According to DFT-PBEsol, V$_{2}$ZrB$_{6}$ in P6/mmm has a heat of formation of -0.81 eV per atom.
At the rVV10 level, VHfS$_{4}$ in P2/m shows a heat of formation of -1.28 eV per atom.
According to DFT-PBEsol, BaSr2AlO in P4/mmm has a heat of formation of -1.15 eV per atom.
At the DFT-PBEsol level, Ti$_{2}$CSn in R$\bar{3}$m shows a heat of formation of -0.78 eV per atom.